Zr3Ni4Si4 in Immm
functional: BEEF-vdW
remark: doubtful: it includes the strain energy of another functional's geometry
heat of formation: -0.87 eV per atom

HfMoN$_2$(010) surface in #62, 6.0 Å thick layer
functional: rev-vdW-DF2
calculated band gap E$_g$: 0.00 eV

TaNbCrFe in P4mm, (110) surface, 6.5 Å film
functional: HISS
DOS near E$_F$ (about ±0.2 eV): 0.487 states/eV per atom
spin polarization ratio near the Fermi energy: 7.19 %
largest local magnetic moment (spin contribution): 3.437 μB

LaCrSe$_3$(010) surface in #62, 5.9 Å thick layer
functional: HSE06
calculated band gap E$_g$: 0.97 eV

YPt$_2$Sn, film with its surfaces parallel to the (10$\bar{1}$0) planes, roughly 12 Å in thickness, outermost Pt sites occupied by Au
functional: PBEsol
DOS near E$_F$ (about ±0.2 eV): 0.481 states/eV per atom

SrMgPt2Sn in I-4m2, (100) surface, 4.3 Å film
functional: HSE06
calculated band gap E$_g$: 0.00 eV

Fe$_8$Co$_2$Ni$_5$Pt in #12, far configuration
functional: r2SCAN
shortest Pt–Pt distance: 4.303 angstrom

Sr$_2$FeRuO$_6$ in #225
functional: PBEsol
remark: doubtful
bulk modulus: 154 GPa